We ran r2SCAN+D3(BJ)-ATM on Au6CuAl2 (Fmmm) and found that its average volume per atom is 16.0 Å3/atom.

When CoFe4 (Fmmm) is calculated with r2SCAN+rVV10, the average volume per atom is 11.4 Å3/atom.

We ran r²SCAN on IrCoY7Te2 (Cm) and found that its average volume per atom is 26.7 Å3/atom.

When Sc2Se (P6_3/mmc) is calculated with r²SCAN, the average volume per atom is 22.9 Å3/atom.